O* on Pt_ML/Ru(0001) after O2 exposure (3 L, T = 400 K) by kinetic Monte Carlo on the mean of r2SCAN and BEEF-vdW => O adatom coverage 0.00 ML
Ga for Ge in plane 5 (site 3, with 1 Ge and 3 Si as neighbours) at a contact of amorphous Ti0.33(Si,Ge)0.67 on Si0.5Ge0.5, sample 4 by DFT (r2SCAN) => volume change on adding the dopant 0.202 Å3, energy remaining after the dopant is removed 0.00051 eV, magnitude of the residual volume change ΔV_res after dopant removal 0.18 Å3
antimony dopant replacing silicon at film site 4, next to 7 Ti and 3 Si atoms, in sample 3 of an amorphous Ti0.50Si0.50 contact to silicon by r2SCAN (VASP, unrelaxed) => E_seg (bulk → site) 0.607 eV, change in n-type Schottky barrier height -0.0124 eV
Σ3(112) grain boundary in Mo with O in hole 3 and C for its roomy atom and O for its tight atom by PET-MAD (a learned potential) => grain boundary segregation energy per defect -1.42 eV, grain boundary formation energy -5.00 J m-2, grain boundary excess volume 2.32 Å
O2 on Be(0001) in the presence of 1/2 ML of O adatoms by HSE06 (VASP) => O2 dissociation barrier 0.00 eV, dissociative chemisorption energy ΔE_diss of O2 -12.2 eV, Φ before O2 adsorption 3.52 eV
the insertion of SiH2 into H3C-SnH3 by OrbMol (a learned potential, on PBE0 structures) => insertion barrier height 3.27 kJ/mol, overall reaction energy -252.64 kJ/mol
Σ13(510) grain boundary in molybdenum with one carbon atom occupying interstice 1 and another replacing the host atom at the compressed site by DFT (r2SCAN) => grain boundary segregation energy per defect -1.53 eV, grain boundary formation energy 0.0146 J m-2, grain boundary excess volume 0.771 Å, area-specific resistance 0.9773 fΩ m²
As hopping along NH(for O)-Si⁴⁺-O at a Si(111)/SiO2 interface, model D (around 24: Si-O-Si 145° and 134°) by PET-MAD (a learned potential) => energy of formation relative to the atom in the silicon crystal 3.84 eV, final-state energy relative to the initial state of the hop 1.48 eV
the insertion of B(OH) into H3C-SiH3 by MP2 (PySCF) => insertion barrier height 106.27 kJ/mol, overall reaction energy -214.27 kJ/mol, singlet–triplet separation of the inserting reagent 270.87 kJ/mol
a Σ5(210) grain boundary in Rh with B in hole 1 by LDA (VASP, on a learned potential's structure) => grain boundary segregation energy per defect -1.39 eV, grain boundary formation energy 0.297 J m-2
Σ17(530) grain boundary in Cu (structure 2) with substitutional S at the large-volume site by DFT (r2SCAN) => grain boundary segregation energy per defect -1.67 eV, grain boundary formation energy 0.587 J m-2, grain boundary excess volume 0.825 Å, area-specific resistance 0.4978 fΩ m²
O2 on bare Zn_ML/Os(0001) (ε = -4%) by r2SCAN (our DFT code) => O2 dissociation barrier 0.096 eV, dissociative chemisorption energy ΔE_diss of O2 -3.91 eV, Φ before O2 adsorption 4.55 eV
Si⁰→Si²⁺→O migration step of B in the Si(001)/SiO2 interface structure (entry 34 of model A, with Si–Si = 2.38 Å and ∠(Si–O–Si) = 142°) by PET-MAD (a learned potential) => final-state energy relative to the initial state of the hop -0.549 eV, migration energy 0.212 eV
S-doped a-Ti0.50Ge0.50/Ge contact sample 3 (dopant on Ge site 4, layer 1, coordination: 2 Ti + 3 Ge) by DFT (r2SCAN) => volume change on adding the dopant -3.80 Å3, energy remaining after the dopant is removed 0.0014 eV, magnitude of the residual volume change ΔV_res after dopant removal 0.20 Å3
Pb hopping along O-Si⁴⁺-O at a Si(110)/SiO2 interface, model A (around 12: Si-O-Si 131° and 129°) at +3.8% strain by r2SCAN (VASP, relaxed) => energy of formation relative to the atom in the silicon crystal 2.50 eV, final-state energy relative to the initial state of the hop 0.519 eV
sample 14 of the contact of amorphous Ti0.50Si0.50 on silicon with Si replaced by Ga at plane 3, site 4 (4 Si neighbours) by a tunnelling model on HSE06 (our DFT code, unrelaxed) => common logarithm of the specific contact resistance ρ_c in Ω·cm² -8.96
N hopping along Si¹⁺-Si³⁺-O at a Si(111)/SiO2 interface, model A (entry 29: Si-Si 2.34 Å, Si-O-Si 136°) at -1.2% strain by PET-MAD (a learned potential) => energy of formation relative to the atom in the silicon crystal -1.35 eV, final-state energy relative to the initial state of the hop 4.47 eV
C hopping along Ge(for Si⁰)-Si¹⁺-O at a Si(110)/SiO2 interface, model C (entry 47: Si-Si 2.35 Å, Si-O-Si 141°) at -2.0% strain by hybrid DFT (HSE06) => energy of formation relative to the atom in the silicon crystal 1.91 eV, final-state energy relative to the initial state of the hop 1.96 eV
Sb_Si at the a-Ti0.62(Si,Ge)0.38/Si0.5Ge0.5 contact (sample 2, plane 2, site 3, neighbors: 1 Ti, 2 Ge, 2 Si) by PET-MAD (a learned potential, unrelaxed) => E_seg (bulk → site) -0.328 eV
Mo Σ5(310) grain boundary co-doped with one P atom in void 1 and one Cl atom in place of Mo at the roomy site by PET-MAD (a learned potential, grain ang: 16, relaxed ang: 12) => grain boundary segregation energy per defect -1.74 eV, grain boundary formation energy -1.91 J m-2, grain boundary excess volume 1.82 Å
O hopping in a-SiO2 (path C–CH2–Si⁴⁺, C replacing Si⁴⁺, CH2 replacing O, model B, across 1, θ(Si–O–Si) = 114°, strain -2.1%) by PET-MAD (a learned potential) => final-state energy relative to the initial state of the hop -2.55 eV, migration energy 0.587 eV
P_Si at the a-Ti0.62(Si,Ge)0.38/Si0.5Ge0.5 contact (sample 1, plane 1, site 3, neighbors: 2 Ti, 1 Ge, 2 Si) by HSE06 with spin–orbit coupling => E_seg (bulk → site) -1.39 eV, change in n-type Schottky barrier height -0.205 eV
O adsorbed on monolayer Rh on Os(0001) under -3% strain by PET-MAD (a learned potential) => oxygen adsorption energy (θ = 1/4 ML) -2.60 eV, O adsorption energy (θ = 1/4 → 1/2 ML) -2.09 eV, ΔE_ads(O, 1/2 → 1 ML) -0.826 eV, perpendicular O vibrational frequency at 1/4 ML 496 1/cm
chemisorbed oxygen on Re(0001) with -2% lattice strain by r2SCAN (our DFT code, four layers) => oxygen adsorption energy (θ = 1/4 ML) -3.67 eV, O adsorption energy (θ = 1/4 → 1/2 ML) -3.59 eV, ΔΦ at 1/4 ML 0.027 eV, perpendicular O vibrational frequency at 1/4 ML 558 1/cm
sulfur moving along the O–Si(IV)–NH path in the amorphous SiO2 network (NH replacing oxygen, model E, around 72, 129° and 133° Si–O–Si angles) by PET-MAD (a learned potential) => final-state energy relative to the initial state of the hop -0.460 eV, migration energy 1.36 eV
a Σ5(310) grain boundary in W with B in hole 1, in a 2-fold cell by LDA (SIESTA, on a learned potential's structure, single-ζ) => area-specific resistance 1.293 fΩ m²
Cu Σ5(310) GB + 2 O_i (sites 1, 2) + C_i (site 3) by LDA (VASP, on a learned potential's structure) => grain boundary segregation energy per defect -0.996 eV, grain boundary formation energy -1.38 J m-2
P hopping along Ge(for Si²⁺)-O-Si³⁺ at a Si(001)/SiO2 interface, model B (across 19: Si-O-Si 148°) at -1.2% strain by PET-MAD (a learned potential) => energy of formation relative to the atom in the silicon crystal 4.08 eV, final-state energy relative to the initial state of the hop 1.29 eV
oxygen on Ag(111) at -4.5% strain by r2SCAN (our DFT code) => oxygen adsorption energy (θ = 1/4 ML) -0.178 eV, ΔΦ at 1/4 ML 1.25 eV
S for Si in plane 4 (site 8, with 4 Si as neighbours) at a contact of amorphous Ti0.50Si0.50 on Si, wide sample 7 by a tunnelling model on HSE06 with spin–orbit coupling => common logarithm of the specific contact resistance ρ_c in Ω·cm² -9.35
Σ7(123) grain boundary in Co, second form, with S in hole 1 and P in hole 2 by PET-OMATPES (a learned potential) => grain boundary segregation energy per defect -1.58 eV, grain boundary formation energy -0.654 J m-2, grain boundary excess volume 1.13 Å
Σ3(111) twin boundary in cobalt with carbon replacing the host atom at the small-volume site in a 4-fold supercell by DFT (r2SCAN) => grain boundary segregation energy per defect 1.02 eV, grain boundary formation energy 0.915 J m-2, grain boundary excess volume 0.526 Å